| formula | space group | system | functional | total magnetic moment per atom [μB per atom] |
|---|---|---|---|---|
| RbFeCl3 | P63/mmc | -2% biaxial strain in the (0001) plane | DFT-LDA | 0.80 |